DFT results

With LDA, we obtain for perovskite-structured SrHfO3 ((001) film at 0% biaxial strain, space group Pnma, pseudocubic axes a ≤ b) (remark: not checked against measurements) a lattice constant a of 4.037 Å, a lattice constant b of 4.037 Å, a lattice constant c of 4.039 Å, a volume per formula unit of 65.82 Å³, a mean bond angle at the anions that join octahedra of 155.6 degrees and a largest deviation of a cell angle from 90° of 0.5 degrees.
Calculations on w-AlN with 6.25% Si and 2.08% compensating vacancies on the cation sublattice ((0001) film at +1% biaxial strain, one quasi-random Al44Si3N48 cell) with PBEsol (remark: not checked against measurements) yield a lattice constant a of 3.135 Å and a lattice constant c of 4.945 Å.